Compound & Theory & Remark & Electron barrier [eV] & Hole barrier [eV] \\
\hline
PdAs₂ contact on α-Ga₂O₃(0001) & r²SCAN with HSE06 band edges & this method failed its lab check & 2.85 & 1.77 \\